Simulation summary

O vacancy near the interface of amorphous HfO<sub>2</sub> on single-layer WS<sub>2</sub>, 1.6 Å into the amorphous HfO2 from interface 2, at a site bonded to 3 Hf; HSE06+D3(BJ) (remark: one site in one model; shallow levels aren't counted; the defect moves or rebonds away from this site; a lower structure may be missing); charge state of lowest formation energy for E<sub>F</sub> from E<sub>v</sub> to E<sub>c</sub> of monolayer WS<sub>2</sub> 2 e